According to r2SCAN+rVV10, a hexagonal Pt2Si3(10-10)/orthorhombic Sb2S3(100) stack (remark: this method failed a lab check: work of separation) has a work of separation of 0.792 J/m2.
At the r2SCAN+rVV10 with HSE06 band edges level, Pnnm OsP2(101) on Fm-3m LiI(100) shows a VBM of OsP2 relative to LiI of 1.65 eV and a CBM of OsP2 relative to LiI of -1.93 eV.
According to r2SCAN+rVV10 with HSE06 band edges, Ni(111) bonded to BeO(10−10) has an n-type Schottky barrier of 5.33 eV.
At the r2SCAN+rVV10 level, a tetragonal TiAl(001)/cubic RbCl(100) stack, lattice match 2 (remark: this method failed a lab check: work of separation) shows a work of separation of 0.444 J/m2.
At the r2SCAN with HSE06 band edges level, AuHf on top of amorphous Al2O3 (remark: a learned potential made the glass; doubtful) shows a p-type Schottky barrier of 4.57 eV.
According to r2SCAN+rVV10, a cubic C(110)/monoclinic HfSe3(10-1) stack, lattice match 4 has a minimum atom–atom distance between film and substrate of 2.04 Å.
At the r2SCAN level, ScGe on Ge(111) shows an areal energy density of the interface of 0.892 J/m2.
At the r2SCAN+rVV10 with HSE06 band edges level, a tetragonal CdAs2(100)/orthorhombic CsS(101) stack shows a VBM of CdAs2 relative to CsS of 0.897 eV and a CBM of CdAs2 relative to CsS of -0.897 eV.
According to r2SCAN+rVV10, a cubic Al(110)/orthorhombic LaOS(111) stack has a minimum atom–atom distance between film and substrate of 1.81 Å and an interface dipole Δ of 1.98 eV.
According to r2SCAN+rVV10, a cubic YNi2(111)/monoclinic Ga4GeO8(20-1) stack has a minimum atom–atom distance between film and substrate of 2.11 Å and an interface dipole Δ of -3.15 eV.
According to r2SCAN+rVV10 with HSE06 band edges, a rhombohedral Cr2O3(0001)/hexagonal CuI(0001)A stack has a VBM of Cr2O3 relative to CuI of -1.26 eV and a CBM of Cr2O3 relative to CuI of 0.695 eV.
At the r2SCAN+rVV10 level, a cubic NiAl(110)/rhombohedral GaF3(10-14) stack shows a minimum atom–atom distance between film and substrate of 1.77 Å and an interface dipole Δ of -2.55 eV.
At the HSE06 + spin-orbit coupling level, the junction between InxGa1−xAs (x = 0.625) and AlAs1−xSbx (x = 0.5625), strained to InP (110) shows a CBM of AlAs0.4375Sb0.5625 relative to In0.625Ga0.375As of 0.856 eV, a VBM of In0.625Ga0.375As relative to AlAs0.4375Sb0.5625 of -0.00981 eV, a theoretical Eg(In0.625Ga0.375As) of 0.553 eV and a theoretical Eg(AlAs0.4375Sb0.5625) of 1.40 eV.
According to r2SCAN+rVV10, a cubic KI(110)/hexagonal CdSe(11-20) stack has a work of separation of 0.257 J/m2, a minimum atom–atom distance between film and substrate of 3.03 Å and an interface dipole Δ of -1.05 eV.
At the r2SCAN+rVV10 level, a cubic KTaO3(100)/cubic CaS(100) stack shows a work of separation of 0.473 J/m2, a minimum atom–atom distance between film and substrate of 2.50 Å and an interface dipole Δ of -1.89 eV.
According to r2SCAN, pyrochlore Y2Hf2O7 (space group Fd-3m) has a strain ε of the best symmetry-retaining coincidence lattice with Si(001) of 4.1 %, a lattice mismatch strain with Si(001) for the best simple match that retains symmetry of 4.1 % and a misfit strain for the best simple lattice match to Si(001) of 4.1 %.
According to r2SCAN+rVV10 with HSE06 band edges, hexagonal C(0001)/orthorhombic LaBO3(100) (remark: this method failed a lab check: a barrier's change between two metals on one substrate) has an n-type Schottky barrier of 4.34 eV and a p-type Schottky barrier of 2.40 eV.
At the r2SCAN+rVV10 level, Fm-3m RbH(100) on I-4 Cu2ZnGeTe4(001) shows a work of separation of 0.843 J/m2, a minimum atom–atom distance between film and substrate of 1.61 Å and an interface dipole Δ of -2.61 eV.
At the r2SCAN+rVV10 with HSE06 band edges level, a cubic PbSe(100)/cubic CaTe(100) stack, lattice match 2 shows a VBM of PbSe relative to CaTe of 0.151 eV and a CBM of PbSe relative to CaTe of -1.56 eV.
At the r2SCAN+rVV10 level, a hexagonal LiNbO2(0001)/cubic ZnGa2O4(111) stack shows a work of separation of 2.83 J/m2, a minimum atom–atom distance between film and substrate of 1.77 Å and an interface dipole Δ of -1.59 eV.
According to HSE06 + spin-orbit coupling, the junction between GaAs1−xSbx (x = 0.0625) and AlAs, strained to AlAs (001) has a CBM of AlAs relative to GaAs0.9375Sb0.0625 of 0.179 eV, a VBM of GaAs0.9375Sb0.0625 relative to AlAs of 0.696 eV, a theoretical Eg(GaAs0.9375Sb0.0625) of 1.12 eV and a theoretical Eg(AlAs) of 1.99 eV.
At the r2SCAN level, GaZr on top of amorphous Al2O3 (remark: a learned potential made the glass; this method failed a lab check: effective work function on HfO₂) shows an EWF of 3.80 eV.
At the r2SCAN+rVV10 level, an orthorhombic WTe2(001)/cubic AlSb(110) stack shows a minimum atom–atom distance between film and substrate of 3.78 Å and an interface dipole Δ of 0.00847 eV.
At the r2SCAN+rVV10 level, a hexagonal AlN(10-10)/tetragonal SnO2(100) stack shows a work of separation of 2.79 J/m2, a minimum atom–atom distance between film and substrate of 1.82 Å and an interface dipole Δ of -1.98 eV.
At the r2SCAN+rVV10 level, Im-3m Li(110) on Fm-3m YSe(100) shows a work of separation of 0.818 J/m2, a minimum atom–atom distance between film and substrate of 2.70 Å and a ΔΦ (Li relative to YSe) of 0.495 eV.
According to r2SCAN, a Tb contact on AlGaSb2(110) has an areal energy density of the interface of -2.21 J/m2.
At the r2SCAN level, Fe4Si (space group No. 87) shows a ρ_calc of 7.19 g cm⁻³, an energy relative to competing phases of 61 meV atom⁻¹, a cohesive energy of 4.79 eV atom⁻¹ and a density of states at the Fermi level of 0.47 per eV per atom.
According to r2SCAN+rVV10 with HSE06 band edges, a cubic PbS(100)/cubic ZnS(110) stack has a VBM of PbS relative to ZnS of 1.69 eV and a CBM of PbS relative to ZnS of -1.27 eV.
At the r2SCAN+rVV10 level, a tetragonal Ba2ZrO4(001)/tetragonal CdSnP2(100) stack shows a work of separation of 0.542 J/m2, a minimum atom–atom distance between film and substrate of 1.67 Å and an interface dipole Δ of -3.56 eV.
At the r2SCAN+rVV10 level, a cubic Rh(100)/tetragonal SrTiN2(001) stack shows a minimum atom–atom distance between film and substrate of 2.13 Å and an interface dipole Δ of 3.59 eV.
At the r2SCAN with HSE06 band edges level, a TaGe2 contact on ZnS(001) (remark: this method failed a lab check: a barrier's change between two contacts on one III–V crystal; this method failed a lab check: a barrier's change between two nitrides or other such compounds on Si or Ge) shows an n-type Schottky barrier of 1.19 eV and a p-type Schottky barrier of 2.17 eV.
At the r2SCAN+rVV10 level, a cubic LaB6(111)/orthorhombic Tl2BeF4(100) stack shows a minimum atom–atom distance between film and substrate of 2.37 Å and an interface dipole Δ of 0.473 eV.